Computed values

formula & space group & theory & isotropic aggregate V_P [km s⁻¹] & speed of sound (shear waves, polycrystal) [km s⁻¹] & Debye temperature from elastic constants [K] \\
\hline
In3GaP2Sb2 & C2 & PET-OMat-S (machine-learned potential) & 4.079 & 2.314 & 248.2 \\